First-principles data

| formula | case | method | remark | result |
|---|---|---|---|---|
| Ru substituted for one Ti atom 4.2 Å below the TiN(100) surface | - | r²SCAN+rVV10 on rescaled rev-vdW-DF2 geometries | the same calculation in rev-vdW-DF2 missed its lab check on pure metals | Ru-for-Ti substitution energy vs. solid ruthenium and titanium 5.33 eV |
| clean (100) surface of germanium with p(2×2) ordering of buckled dimers | O atom (bonded to C) of intact adsorbed CO, surface coverage 0.78 nm⁻² | PBEsol ΔSCF on r²SCAN+rVV10 geometries | less sure, as electrons probably drifted into a level that the hole pulls down | O 1s binding energy (referenced to the vacuum level of the adsorbate-free surface, calibrated to one measured line) 538.14 eV |
| α-cristobalite SiO2(101) with 4.9 single silanols per nm² | band of the C-C stretch of CH2 bonded to C and O (mixed with the rock of CH2 bonded to C and O; one mode per cell) at the reacting site after the step O-HfCl3* + glycol → O-HfCl2(OCH2CH2OH)* + HCl (earlier: HfCl4 binds at O-H and loses Cl as HCl), 1.6 nm² cell | rev-vdW-DF2 | not checked against measurements; the product may have lower forms | integrated IR absorption intensity per cell, polarised along the surface normal 51 km/mol |
| gaseous SiCl3N(C(CH3)(NCH(CH3)2))(CH(CH3)2) | 10 Pa diluted in 100 Pa N2 | unimolecular rate theory on r²SCAN-D4//PBE0-D3(BJ) | the same calculation in ωB97M-V missed its lab check on main-group rates; faster routes may be missing | log10 k_uni (k_uni in s⁻¹, summed over all one-step decomposition channels) at 400 °C -1.5 |